Simulation summary

DFT-LDA run on ordered InSe0.5S0.5 (space group R3m) finished: elastic stiffness c13 = 16.72 GPa, elastic stiffness c33 = 36.65 GPa, elastic stiffness c44 = 10.99 GPa